Calculated properties

Calculations on the Pt_i defect in ZnO (zinc(II) oxide) with DFT (r2SCAN) yield a platinum Bader net charge at a total defect charge of +4 of 1.48 e and a platinum Bader net charge at a total defect charge of +2 of 0.70 e.